Q: What does SevenNet-0 (machine-learned potential) give for a neutral Nb-on-Al antisite (next to 8 Al, 2 Mo and 2 Ta) in TaNbMoAl9 (Cm, #8) (relative to the pure elements, supercell of 36 atoms)?
A: The formation energy is -0.16 eV.

Q: What does HSE06 give for a neutral Al-on-Cr antisite in CrCuAl2 (P4/mmm) (32-atom cell, from the pure elements) (remark: doubtful: it includes the strain energy of another functional's geometry)?
A: The formation energy is 0.83 eV.